Calculated properties

Calculations on an unsupported (111) film with a thickness of 3.07 nm, made of CoSi₂ (space group Fm3̄m) (30 atomic layers thick, terminated on each side by Si 0.77 Å above the next Co plane before relaxation, ordered top-side O adsorption at 8.2×10¹⁴ atoms/cm²) with PBEsol on rescaled r2SCAN geometries yield a Fermi-level DOS normalized per conductor atom of 0.396 states/(eV atom).